{"formula": "Hf₂CS", "sg": "R3̄m", "case": "neutral point defect Hf_S, 28-atom supercell", "xc": "LDA", "density of states within about 0.4 eV of the Fermi level [states/eV per atom]": 0.396}
{"formula": "MnCo2Ge", "sg": "Fm-3m", "case": "neutral Ge vacancy, 32-atom cell", "xc": "PBE", "density of states within about 0.4 eV of the Fermi level [states/eV per atom]": 0.531, "net spin moment of the cell [μB]": 36.22, "largest spin moment on one atom [μB]": 2.905}
{"formula": "D0c Pt₃Al", "xc": "r²SCAN", "density of states within about 0.4 eV of the Fermi level [states/eV per atom]": 0.495}
{"formula": "NbWS₃Se", "sg": "P1", "case": "neutral point defect Nb_W (next to 3 S and 3 Se), 24-atom supercell", "xc": "vdW-DF-cx", "density of states within about 0.4 eV of the Fermi level [states/eV per atom]": 0.516}
{"formula": "rock-salt VC", "sg": "Fm-3m", "xc": "PBE", "density of states within about 0.4 eV of the Fermi level [states/eV per atom]": 0.568}
{"formula": "Ti₃IrSi₄", "sg": "Pm", "case": "point defect Ga_Si (site 1 of 4), doped with 6.25% gallium", "xc": "TPSS", "density of states within about 0.4 eV of the Fermi level [states/eV per atom]": 0.553}
{"formula": "Ca₂CuAl₇", "sg": "Cmm2", "case": "point defect Sn_Al (site 5 of 5), substituted fraction x = 1/21", "xc": "r²SCAN", "density of states within about 0.4 eV of the Fermi level [states/eV per atom]": 0.242}
{"formula": "PtNiTe₂", "sg": "P3̄m1", "case": "neutral point defect Pt_Ni, 36-atom supercell", "xc": "PBE", "density of states within about 0.4 eV of the Fermi level [states/eV per atom]": 0.625}
{"formula": "SrAg₂Si₂", "sg": "I4/mmm", "xc": "r²SCAN+SOC", "density of states within about 0.4 eV of the Fermi level [states/eV per atom]": 0.290}
{"formula": "BaSr₃Cu₂O₆", "sg": "C2", "xc": "r²SCAN", "density of states within about 0.4 eV of the Fermi level [states/eV per atom]": 0.130}
{"formula": "tetragonal ZrAl₃", "case": "point defect Ta_Zr, doped with 12.5% tantalum", "xc": "SCAN", "density of states within about 0.4 eV of the Fermi level [states/eV per atom]": 0.265}
{"formula": "Ge₂SSe₃", "case": "nanosheet", "xc": "r²SCAN", "density of states within about 0.4 eV of the Fermi level [states/eV per atom]": 0.162}
{"formula": "Hf₂NbTi₂C₅", "sg": "R3m", "xc": "r²SCAN", "density of states within about 0.4 eV of the Fermi level [states/eV per atom]": 0.202}
{"formula": "PdNi₇Ge₄Si₄", "sg": "Pm", "case": "point defect Pb_Ge (next to 6 Ni and 2 Si), doped with 12.5% lead", "xc": "AM05", "density of states within about 0.4 eV of the Fermi level [states/eV per atom]": 0.324}
{"formula": "CoNiAl₂", "sg": "Imm2", "case": "neutral point defect V_Co (site 1 of 3), 24-atom supercell", "xc": "LAK", "density of states within about 0.4 eV of the Fermi level [states/eV per atom]": 0.350, "spin polarisation near the Fermi level [%]": 1.38, "net spin moment of the cell [μB]": 4.885, "largest spin moment on one atom [μB]": 1.243}
{"formula": "Zr6Co4GeSi5", "sg": "Cm", "case": "Sc substituting for Zr (site 6 of 6), 8.33% Sc", "xc": "PBEsol", "density of states within about 0.4 eV of the Fermi level [states/eV per atom]": 0.754}
{"formula": "Ba2Mn2Bi2O", "sg": "P63/mmc", "xc": "rev-vdW-DF2", "remark": "not the ground state", "density of states within about 0.4 eV of the Fermi level [states/eV per atom]": 0.474, "spin polarisation near the Fermi level [%]": -28.97, "largest spin moment on one atom [μB]": 4.035}
{"formula": "Y₂BiO₂", "sg": "I4/mmm", "case": "neutral point defect Cᵢ, (001) biaxial strain ε = -0.75% (indexed on the ordered crystal's axes), 25 atoms per cell", "xc": "PBEsol", "density of states within about 0.4 eV of the Fermi level [states/eV per atom]": 0.240}
{"formula": "Si2CGe", "sg": "Cm", "case": "Sb substituting for Ge (site 3 of 4), 1 in 8", "xc": "PBE", "density of states within about 0.4 eV of the Fermi level [states/eV per atom]": 0.161}
{"formula": "TiZrNbN₃", "sg": "Fmm2", "xc": "rSCAN", "density of states within about 0.4 eV of the Fermi level [states/eV per atom]": 0.420}
{"formula": "WReO₆", "sg": "P4/mmm", "case": "point defect Nb_W, substituted fraction x = 1/4", "xc": "PBEsol", "density of states within about 0.4 eV of the Fermi level [states/eV per atom]": 0.147}
{"formula": "Zr₂TaTiSi₈", "sg": "C222", "xc": "RPBE", "density of states within about 0.4 eV of the Fermi level [states/eV per atom]": 0.259}
{"formula": "TaNb₃PN₃", "sg": "Pm", "case": "neutral point defect P_N (site 1 of 3), 32-atom supercell", "xc": "r²SCAN+D3(BJ)", "remark": "doubtful: the average over energy may be far from the value at the Fermi level itself, and can even change the other way", "density of states within about 0.4 eV of the Fermi level [states/eV per atom]": 0.129}
{"formula": "Zr₂AlN MAX phase", "case": "neutral point defect Hᵢ, 32-atom supercell", "xc": "PBE", "density of states within about 0.4 eV of the Fermi level [states/eV per atom]": 0.369}